First-principles data

Q: What does r2SCAN give for Ba2AgGa7 (P-4m2)?
A: The CIE 1976 lightness is 81, the a* is 1, the color parameter b* is 1 and the CIELAB chroma C* is 1.

Q: What does r2SCAN give for orthorhombic Y2PdSe (yttrium palladium selenide) (Cmcm, no. 63)?
A: The ρ × λ (worst axis) is 49.4 ×10⁻¹⁶ Ω m².

Q: What does r2SCAN give for Ag7Au2 (P-31m)?
A: The avg. Bader charge (Ag) is 0.08 e and the avg. Bader charge (Au) is -0.27 e.

Q: What does r2SCAN+rVV10 give for C9H13NO4 (Cc)?
A: The electron DOS effective mass is 7.2 m0, the conduction-band effective DOS at 300 K is 4.8e+20 per cm³, the energy separation between the two lowest conduction bands is 0.00 eV, the mh is 7.8 m0, the hole density-of-states effective mass is 11 m0 and the Nv at 300 K is 9.3e+20 per cm³.

Task: estimate the r2SCAN result for orthorhombic intermetallic Sr3In3Sn2 (Cmcm, no. 63).
Answer: atomic volume 31.6 Å^3/atom

Q: What does r2SCAN+U give for monoclinic Tl2CdCoF6 (thallium cadmium cobalt fluoride) (P2/m, no. 10)?
A: The magnetization M is 0.00 μB/atom.

Task: estimate the r2SCAN result for monoclinic intermetallic Pt5Zn (C2/m, no. 12).
Answer: 5d-projected electron count per Pt site in the occupied bands 9.0, barycentre of the filled part of the Pt 5d band referenced to the Fermi energy -3.37 eV, 3d-projected electron count per Zn site in the occupied bands 10 and barycentre of the filled part of the Zn 3d band referenced to the Fermi energy -7.25 eV

Q: What does r2SCAN give for Ca3MgZn8 (R3m)?
A: The Im ε_inter at ħω = 3 eV is 5.5 and the Im ε_inter at ħω = 5 eV is 4.2.

Task: estimate the r2SCAN result for monoclinic intermetallic Sr2Ca3Pd2 (C2/m, no. 12).
Answer: partial DOS of Sr 4d states at EF per eV and Sr atom 0.46, partial DOS of Ca 3d states at EF per eV and Ca atom 0.30 and partial DOS of Pd 4d states at EF per eV and Pd atom 0.058

Task: estimate the r2SCAN result for cubic Ba2AlIrO6 (barium aluminum iridium oxide) (Fm-3m, no. 225).
Answer: magnitude of ms(Ir) with SOC 0.62 Bohr magnetons and total spin magnetic moment with spin-orbit coupling 1.60 μB per formula unit

Q: What does r2SCAN give for monoclinic Y4GeAsS2 (P2/m, no. 10)?
A: The Bader volume averaged over Y sites is 15.6 Å^3, the Bader volume averaged over Ge sites is 33.1 Å^3, the Bader volume averaged over As sites is 32.5 Å^3 and the Bader volume averaged over S sites is 29.1 Å^3.

Q: What does r2SCAN give for Ag4AuZn2 (Pbam)?
A: The partial DOS of Ag 4d states at EF per eV and Ag atom is 0.037, the partial DOS of Au 5d states at EF per eV and Au atom is 0.055 and the partial DOS of Zn 3d states at EF per eV and Zn atom is 0.005.